First-principles data

According to r²SCAN, trigonal NbW3CN3 [P3m1] has a ΔHf of -0.42 eV atom⁻¹. According to r²SCAN, hexagonal Ni2Si3 [P6_3/mmc] has a ΔHf of -0.38 eV atom⁻¹. According to PET-OMAD-S (machine-learned potential), monoclinic NaSr2LaTe4 [P2/m] has a ΔHf of -1.48 eV atom⁻¹. According to HSE, TiV2Sb [Ama2] (remark: doubtful: it includes the strain energy of another functional's geometry) has a ΔHf of -0.35 eV atom⁻¹. At the r²SCAN level, trigonal Mo2IrAl9 [P312] shows a ΔHf of -0.32 eV atom⁻¹. At the DFT-LDA level, LuBiO2I2 [P4mm] shows a ΔHf of -2.19 eV atom⁻¹. At the DFT-LDA level, monoclinic NaInSe2 [C2] (remark: doubtful: it includes the strain energy of another functional's geometry) shows a ΔHf of -0.75 eV atom⁻¹. At the TM level, orthorhombic BaSr3O4 [Cmmm] shows a ΔHf of -2.77 eV atom⁻¹. At the optB86b-vdW level, Y3NiLi2Al3 [P-62m] (remark: doubtful: it includes the strain energy of another functional's geometry) shows a ΔHf of -0.33 eV atom⁻¹. At the r²SCAN level, RbK3AuICl2 [Pm] shows a ΔHf of -1.61 eV atom⁻¹. According to TM, orthorhombic PbHgSn2Se4 [Pmmm] (remark: doubtful: it includes the strain energy of another functional's geometry) has a ΔHf of -0.38 eV atom⁻¹. According to GGA-PBEsol, cubic LiTiRuBi [F-43m] has a ΔHf of -0.29 eV atom⁻¹. At the HSE level, trigonal TiSi4C5 [P3m1] (remark: doubtful: it includes the strain energy of another functional's geometry) shows a ΔHf of -0.24 eV atom⁻¹. According to optB86b-vdW, tetragonal Ti3NbMoGa3 [P4mm] (remark: doubtful: it includes the strain energy of another functional's geometry) has a ΔHf of -0.23 eV atom⁻¹. According to DFT-LDA, tetragonal CaTi2Ga4 [I4/mmm] (remark: doubtful: it includes the strain energy of another functional's geometry) has a ΔHf of -0.50 eV atom⁻¹. At the HSE level, orthorhombic ScNb2Mo [Immm] (remark: doubtful: it includes the strain energy of another functional's geometry) shows a ΔHf of 0.08 eV atom⁻¹. At the PBEsol+D3(BJ) level, trigonal SrSiSO6 [P312] shows a ΔHf of -2.29 eV atom⁻¹. At the vdW-DF-C09 level, WTaNbRu3 [P4mm] (remark: doubtful: it includes the strain energy of another functional's geometry) shows a ΔHf of -0.09 eV atom⁻¹. According to AM05, rhombohedral HgPbF6 [R-3] has a ΔHf of -1.85 eV atom⁻¹. At the MS-PBEl level, hexagonal HfNiAs [P6_3/mmc] shows a ΔHf of -0.82 eV atom⁻¹. At the GGA-PBEsol level, hexagonal ZrAuHg4 [P6/mmm] shows a ΔHf of -0.07 eV atom⁻¹. At the r²SCAN level, trigonal Mg3Zn2HgS6 [P3m1] shows a ΔHf of -1.18 eV atom⁻¹. At the PET-OMat-S+D3(BJ) (machine-learned potential) level, SnBiSe3 [R-3] shows a ΔHf of -0.32 eV atom⁻¹. According to PET-MAD-S 1.6 (machine-learned potential), orthorhombic ScInSnAl [Pmmm] has a ΔHf of -0.34 eV atom⁻¹. According to HSE, Sc2ZnGeO6 [R-3] has a ΔHf of -2.59 eV atom⁻¹. At the SOGGA11 level, monoclinic Pb2Sn2SeSTe2 [Pm] shows a ΔHf of -0.42 eV atom⁻¹. According to r²SCAN, La2ZnPtO6 [R-3] has a ΔHf of -2.45 eV atom⁻¹. According to r²SCAN, trigonal Zn4Se3Te [P3m1] has a ΔHf of -0.75 eV atom⁻¹. At the MACE-MPA-0 (machine-learned potential) level, hexagonal TaNiSi [P-62m] shows a ΔHf of -0.62 eV atom⁻¹. According to MS-PBEl, monoclinic KAgO2 [C2/m] has a ΔHf of -0.67 eV atom⁻¹. According to PET-OMat-S (machine-learned potential), tetragonal In5AlSb6 [P-4m2] has a ΔHf of -0.11 eV atom⁻¹. According to GGA-PBEsol, Na2MgZrS4 [P2/m] has a ΔHf of -1.49 eV atom⁻¹.